{"formula": "diamond cubic Si", "case": "C–Zn complex (C_i–Zn_Si), charge -1, spin 1/2, about C2v symmetry, nucleus: Si with 4 Si at 2.33 to 2.36 Å, 3.19 Å from the atom with the most spin, mean of 4 alike", "xc": "r2SCAN on HSE06 geometries", "remark": "a lower, rearranged state exists", "net unpaired spin inside the atomic Voronoi polyhedron [electrons]": 0.030}
{"formula": "homogeneous gas-phase protolytic reaction between MoOF4 and CH3OH producing MoO(CH3O)F3 and HF", "xc": "CCSD(T)//ωB97X-D3(BJ)", "remark": "the same calculation in ωB97M-V missed its lab check on activation energies; its basis overbinds saddles with such heavy atoms, so the barrier is probably too low", "298 K activation enthalpy for the singlet channel measured from the separated-reactant asymptote [kJ mol⁻¹]": -3.8}
{"formula": "reaction MoHCp(CO)* → MoH(CO)* + (Cp)* on Mo(110)", "xc": "RPBE//rev-vdW-DF2", "remark": "the barrier may be too low, as DFT didn't follow the whole path; a much lower path may exist", "activation barrier relative to the adsorbed reactant [eV]": 2.10}
{"formula": "unsupported (001) nanosheet comprising 6 cationic layers of orthorhombic Pca21-HfO2", "case": "polar axis: c, cell area: 26 Å², H2O uptake: 4 per face per cell, face labels: as-cut polarization", "xc": "r2SCAN+rVV10", "remark": "not checked against measurements; the film left that phase as it relaxed, and what it became depends on the search", "percentage change from bulk in the separation of cation layers 1 and 2 (labelled from the positively polarised face) [%]": 10.0, "percentage change from bulk in the separation of cation layers 2 and 3 (labelled from the positively polarised face) [%]": -7.6, "percentage change from bulk in the separation of cation layers 3 and 4 (labelled from the positively polarised face) [%]": 11.5, "percentage change from bulk in the separation of cation layers 4 and 5 (labelled from the positively polarised face) [%]": -7.6, "percentage change from bulk in the separation of cation layers 5 and 6 (labelled from the positively polarised face) [%]": 9.9}